First-principles data

r²SCAN+rVV10 predicts that C24H20Cl2CuN4O4 in P-1 has a Bader partial charge averaged over N sites of -1.01 e, a Bader partial charge averaged over H sites of 0.22 e, a Bader partial charge averaged over Cu sites of 1.18 e, a Bader partial charge averaged over C sites of 0.16 e, a Bader partial charge averaged over O sites of -0.93 e and a Bader partial charge averaged over Cl sites of -0.77 e.
r²SCAN+rVV10 predicts that AuLa4PTe2 in P2/m has a Bader partial charge averaged over La sites of 1.57 e, a Bader partial charge averaged over Au sites of -1.71 e, a Bader partial charge averaged over P sites of -1.87 e and a Bader partial charge averaged over Te sites of -1.35 e.
r2SCAN predicts that Na2O3Rh in C2/m has a Bader partial charge averaged over Na sites of 0.86 e, a Bader partial charge averaged over Rh sites of 1.54 e and a Bader partial charge averaged over O sites of -1.09 e.
r2SCAN predicts that AlCaLa2 in P4/mmm has a Bader partial charge averaged over Ca sites of 0.64 e, a Bader partial charge averaged over La sites of 0.39 e and a Bader partial charge averaged over Al sites of -1.42 e.
r2SCAN predicts that Co3Ga in I4/mmm has a Bader partial charge averaged over Co sites of -0.06 e and a Bader partial charge averaged over Ga sites of 0.19 e.
r²SCAN+U predicts that double perovskite CoMnO6Y2 has a Bader partial charge averaged over Y sites of 2.25 e, a Bader partial charge averaged over Co sites of 1.40 e, a Bader partial charge averaged over Mn sites of 1.97 e and a Bader partial charge averaged over O sites of -1.31 e.
r2SCAN predicts that HfIrZnAl in F-43m has a Bader partial charge averaged over Hf sites of 1.59 e, a Bader partial charge averaged over Ir sites of -2.99 e, a Bader partial charge averaged over Zn sites of -0.25 e and a Bader partial charge averaged over Al sites of 1.65 e.
r²SCAN+U gives Ba3Fe2O9W in P-3m1 a Bader partial charge averaged over Ba sites of 1.59 e, a Bader partial charge averaged over Fe sites of 1.89 e, a Bader partial charge averaged over W sites of 3.14 e and a Bader partial charge averaged over O sites of -1.30 e.
r2SCAN predicts that As4Ca3Pd7 in C2/m has a Bader partial charge averaged over Ca sites of 1.41 e, a Bader partial charge averaged over Pd sites of -0.36 e and a Bader partial charge averaged over As sites of -0.43 e.
r2SCAN gives Al6Ir5Rh in Cmmm a Bader partial charge averaged over Rh sites of -1.72 e, a Bader partial charge averaged over Ir sites of -2.38 e and a Bader partial charge averaged over Al sites of 2.27 e.
r2SCAN predicts that orthorhombic N2SnZn in Pna21 has a Bader partial charge averaged over Zn sites of 1.12 e, a Bader partial charge averaged over Sn sites of 2.01 e and a Bader partial charge averaged over N sites of -1.57 e.
r²SCAN+rVV10 gives MgNp2Rb2Se6 in C2/m a Bader partial charge averaged over Rb sites of 0.81 e, a Bader partial charge averaged over Mg sites of 1.69 e, a Bader partial charge averaged over Np sites of 1.93 e and a Bader partial charge averaged over Se sites of -1.19 e.